Computed values

1. 4H-SiC, point defect La_C, Wyckoff 2b site, 4-fold coordinated by Si, mean neighbour distance 1.88 Å: DFT-HSE06 (remark: a charge may not be stable; a further charge may be stable; not checked against measurements) highest thermodynamically stable charge state 5 e
2. polar orthorhombic HfO₂ (Pca2₁, no. 29), point defect Auᵢ: DFT-HSE06 (remark: a lower state may be missing; the carriers may be the host's own; a charge may not be stable; a further charge may be stable; this method missed its lab check) highest thermodynamically stable charge state 4 e